KNa<sub>2</sub>TaNb<sub>2</sub>O<sub>9</sub> in Pm, No. 6 by r2SCAN → cell volume per atom 13 Å³ per atom
Co<sub>2</sub>Ag in I4/mmm, No. 139 by PBEsol → bulk modulus K 167 GPa
CaCd2P2 in P-3m1, (11-20) surface, 6.5 Å film by PBE → electron affinity χ 4.0 eV
MnAlGe, slab cut parallel to the (100) plane, around 10 Å in thickness by PBE+rVV10L → electron work function 4.6 eV
InN in F-43m, (110) surface, 10.6 Å film by HSE06 → calculated electronic band gap 1.1 eV; vs expt.: bulk InN (zincblende, F-43m): band gap = 0.61 eV (direct)
WC-type MoN in P-6m2, No. 187 by PBEsol → cell parameter a 2.843 Å, lattice parameter c 2.824 Å, ρ 9.239 g/cm^3, mean NN distance 2.165 Å, minimum interatomic distance 2.165 Å; vs expt.: a = 2.86, c = 2.8 Å (Bh (WC type)); MoN (hexagonal): density = 9.2 g/cm³ (298 K)
KPt<sub>2</sub>Se<sub>3</sub> in R-3m, No. 166, copper substitutional on platinum (Cu<sub>Pt</sub>) (6-fold site), 1 in every 8 substituted by PBE (remark: doubtful) → energy of substitution 1.5 eV
GeSiO4 in Cmmm by SevenNet-0 (machine-learned potential) → E<sub>form</sub> -2.1 eV per atom
YScAlN<sub>3</sub> in P3m1, No. 156 by PBEsol (remark: without LO-TO splitting) → highest phonon wavenumber at q = 0 (without LO–TO splitting) 659 cm⁻¹
CsCl-type SiRu in Pm-3m, neutral Si vacancy, 32-atom cell, Ru-rich by SevenNet-l3i5 (machine-learned potential) → defect formation enthalpy ΔH<sub>f</sub> -0.1 eV
(100)-oriented VWSi<sub>4</sub> surface in Cmmm, No. 65, 11.2-Å-thick slab by PBEsol → specific surface energy 2.5 J/m^2
BiVS4 in P-6m2, Sn substituting for Bi, 1 in 4 by PBE+D3(BJ) → cell parameter a 3.444 Å, lattice parameter c 11.33 Å, ⟨d<sub>NN</sub>⟩ (dopant site, 6-fold coordination) 2.581 Å, change in average atomic volume -3.530 %
InGaSe2 in Pm by PBE+D3(BJ) → CBM effective mass 0.09 m0
Ba3Sr in P63/mmc, neutral Ba vacancy, 24-atom cell, Sr-rich by PBE (remark: doubtful: it includes the strain energy of another functional's geometry) → defect formation enthalpy ΔH<sub>f</sub> 1.8 eV
ferroelectric LiNbO3 in R3c, (11-20) surface, 10.3 Å film by PBEsol → ionisation energy 7.0 eV
Al<sub>3</sub>As<sub>2</sub>P in Cc, No. 9 by r2SCAN (remark: doubtful: it includes the strain energy of another functional's geometry) → mixing enthalpy with respect to F-43m AlP and F-43m AlAs 3.399 meV per atom
Sn6S3SeTe2 in P-1, neutral S interstitial, 24-atom cell, from the pure elements by r2SCAN (remark: doubtful: it includes the strain energy of another functional's geometry) → defect formation enthalpy ΔH<sub>f</sub> 2.3 eV
(11-20)-oriented Nb<sub>2</sub>CN surface in R-3m, No. 166, 4.7-Å-thick slab by PBE → mean NN distance 2.149 Å, extent of the slab's atomic coordinates along the surface normal 3.176 Å, minimum interatomic distance 2.088 Å
PbBr<sub>2</sub>, freestanding sheet by vdW-DF-cx → electron affinity χ 3.9 eV
ordered CdSe<sub>0.75</sub>Te<sub>0.25</sub> in Pmm2, No. 25 by PBEsol → E<sub>form</sub> -0.5 eV per atom
ordered Zr<sub>0.5</sub>Ti<sub>0.5</sub>Si in Pmn2<sub>1</sub>, No. 31 by PBEsol → electronic density of states near the Fermi level (within about 0.2 eV) 0.293 states/eV per atom
CdMnTe<sub>2</sub> in P3m1, No. 156 by PBE+U (remark: not the ground state) → directionally averaged hole effective mass (harmonic mean) 0.213 m0, highest spin magnetic moment among all atomic sites 4.507 μ_B
(100)-oriented tapiolite FeTa<sub>2</sub>O<sub>6</sub> surface, 4.8-Å-thick slab by r2SCAN → net magnetization 0.4 μ_B/atom
InGaNAs in P3m1, No. 156 by PBE → electronic density of states near the Fermi level (within about 0.4 eV) 0.083 states/eV per atom